Calculated properties

| crystal | case | theory | remark | result |
|---|---|---|---|---|
| polar orthorhombic (Pca21) ZrO2 with Mg on 9.38% of the cation sites and compensating vacancies on 4.69% of the O sites | mechanically free, single Zr29Mg3O61 SQS, monodomain, long axis as 1, polarization as 3, sign of P taken from the fluorite reference | DFT (r2SCAN) | not checked against measurements; a more distorted form of the stress-free polar phase is lower | piezoelectric constant e31 -0.31 C/m²; piezoelectric constant e32 -1.04 C/m²; piezoelectric constant e15 0.11 C/m²; piezoelectric constant e24 0.87 C/m² |
| polar orthorhombic (Pca21) HfO2 with Gd on 6.25% of the cation sites and compensating vacancies on 1.56% of the O sites | (001) layer strained biaxially by -3%, random alloy modelled by a single Hf30Gd2O63 SQS, no domain walls, long axis as 1 and polarization direction as 3, fluorite taken as the nonpolar reference | r²SCAN+rVV10 | not checked against measurements | piezoelectric constant e31 -0.58 C/m²; piezoelectric constant e32 -1.71 C/m²; piezoelectric constant e15 0.07 C/m²; piezoelectric constant e24 0.81 C/m² |
| wurtzite ZnO doped with 25% Be on the cation sites | (0001) film, equibiaxial strain -3%, one SQS realization (Zn36Be12O48), single polarization domain | DFT (r2SCAN) | not checked against measurements | piezoelectric constant e31 -0.91 C/m²; piezoelectric constant e15 -0.58 C/m²; piezoelectric constant e31,f of a clamped film -1.11 C/m² |
| polar orthorhombic (Pca21) Hf0.5Zr0.5O2 with Y on 12.5% of the cation sites and compensating vacancies on 3.12% of the O sites | mechanically free, single Hf14Zr14Y4O62 SQS, monodomain, long axis as 1, polarization as 3, sign of P taken from the fluorite reference | DFT-PBEsol | not checked against measurements | piezoelectric constant e31 0.24 C/m²; piezoelectric constant e32 -1.01 C/m²; piezoelectric constant e15 0.25 C/m²; piezoelectric constant e24 0.79 C/m² |
| polar orthorhombic (Pca21) Hf0.5Zr0.5O2 with Er on 12.5% of the cation sites and compensating vacancies on 3.12% of the O sites | stress-free, one quasi-random Hf14Zr14Er4O62 cell, single domain, axis 1 the long one and 3 along the polarization as counted from fluorite | hybrid DFT (HSE06) | not checked against measurements | piezoelectric constant e31 -0.17 C/m²; piezoelectric constant e32 -0.99 C/m²; piezoelectric constant e15 0.16 C/m²; piezoelectric constant e24 0.66 C/m² |
| polar orthorhombic (Pca21) Hf0.5Zr0.5O2 with Dy on 18.8% of the cation sites and compensating vacancies on 4.69% of the O sites | mechanically free, single Hf13Zr13Dy6O61 SQS, monodomain, long axis as 1, polarization as 3, sign of P taken from the fluorite reference | hybrid DFT (HSE06) | not checked against measurements; the polar phase is strongly distorted; a more distorted form of the stress-free polar phase is lower | piezoelectric constant e31 -0.02 C/m²; piezoelectric constant e32 -0.40 C/m²; piezoelectric constant e15 0.02 C/m²; piezoelectric constant e24 0.51 C/m² |
| GaN (wurtzite), Ca content 16.7% and Si content 16.7% of cation sites | fully relaxed, single Ga32Ca8Si8N48 SQS, single domain | DFT (r2SCAN) | not checked against measurements | piezoelectric constant e31 -0.45 C/m²; piezoelectric constant e15 -0.29 C/m²; piezoelectric constant e31,f of a clamped film -0.65 C/m² |
| AlN (wurtzite), Mg content 33.3% and V content 16.7% of cation sites | fully relaxed, single Al24Mg16V8N48 SQS, single domain | hybrid DFT (HSE06) | not checked against measurements | piezoelectric constant e31 -0.45 C/m²; piezoelectric constant e15 -0.13 C/m²; piezoelectric constant e31,f of a clamped film -1.58 C/m² |
| cation-deficient wurtzite ZnO with 4.17% of cation sites vacant to compensate Y on 8.33% of cation sites | fully relaxed, single Zn42Y4O48 SQS, single domain | DFT-PBEsol | not checked against measurements | piezoelectric constant e31 -0.78 C/m²; piezoelectric constant e15 -0.60 C/m²; piezoelectric constant e31,f of a clamped film -1.30 C/m² |
| wurtzite GaN doped with 12.5% B on the cation sites | fully relaxed, single Ga42B6N48 SQS, single domain | DFT (r2SCAN) | not checked against measurements | piezoelectric constant e31 -0.24 C/m²; piezoelectric constant e15 -0.17 C/m²; piezoelectric constant e31,f of a clamped film -0.25 C/m² |
| Si-doped, O-deficient polar orthorhombic Pca2_1 Hf0.5Zr0.5O2 with Si on 6.25% of cation sites and uncompensated vacancies on 3.12% of O sites | mechanically free, single Hf15Zr15Si2O62 SQS, monodomain, long axis as 1, polarization as 3, sign of P taken from the fluorite reference | r²SCAN+rVV10 | not checked against measurements; the polar phase is strongly distorted | piezoelectric constant e31 -1.31 C/m²; piezoelectric constant e32 -1.12 C/m²; piezoelectric constant e15 -0.16 C/m²; piezoelectric constant e24 0.73 C/m² |
| wurtzite GaN doped with 33.3% Sb on the cation sites | fully relaxed, single Ga32Sb16N48 SQS, single domain | r²SCAN+rVV10 | not checked against measurements | piezoelectric constant e31 -0.64 C/m²; piezoelectric constant e15 -0.05 C/m²; piezoelectric constant e31,f of a clamped film 0.25 C/m² |
| polar orthorhombic (Pca21) ZrO2 with Y on 6.25% of the cation sites, Ti on 3.12% of the cation sites and compensating vacancies on 1.56% of the O sites | stress-free, one quasi-random Zr29Y2TiO63 cell, single domain, axis 1 the long one and 3 along the polarization as counted from fluorite | DFT-PBEsol | not checked against measurements | piezoelectric constant e31 -1.46 C/m²; piezoelectric constant e32 -1.67 C/m²; piezoelectric constant e15 -0.17 C/m²; piezoelectric constant e24 0.80 C/m² |
| cation-codoped polar orthorhombic HfO2 containing Ga (12.5% of cation sites) and Ta (12.5% of cation sites) | mechanically free, single Hf24Ga4Ta4O64 SQS, monodomain, long axis as 1, polarization as 3, sign of P taken from the fluorite reference | DFT (r2SCAN) | not checked against measurements; the polar phase is strongly distorted | piezoelectric constant e31 -6.24 C/m²; piezoelectric constant e32 -3.66 C/m²; piezoelectric constant e15 -0.84 C/m²; piezoelectric constant e24 0.30 C/m² |
| polar orthorhombic (Pca21) Hf0.5Zr0.5O2 with Sc on 12.5% of the cation sites and compensating vacancies on 3.12% of the O sites | (001) layer strained biaxially by -2%, random alloy modelled by a single Hf14Zr14Sc4O62 SQS, no domain walls, long axis as 1 and polarization direction as 3, fluorite taken as the nonpolar reference | r²SCAN+rVV10 | not checked against measurements; the polar phase is strongly distorted | piezoelectric constant e31 1.77 C/m²; piezoelectric constant e32 -1.50 C/m²; piezoelectric constant e15 0.50 C/m²; piezoelectric constant e24 1.12 C/m² |
| polar orthorhombic (Pca21) ZrO2 with Sr on 3.12% of the cation sites and compensating vacancies on 1.56% of the O sites | (001) layer strained biaxially by -3%, random alloy modelled by a single Zr31SrO63 SQS, no domain walls, long axis as 1 and polarization direction as 3, fluorite taken as the nonpolar reference | DFT (r2SCAN) | not checked against measurements | piezoelectric constant e31 -0.58 C/m²; piezoelectric constant e32 -2.21 C/m²; piezoelectric constant e15 -0.01 C/m²; piezoelectric constant e24 0.80 C/m² |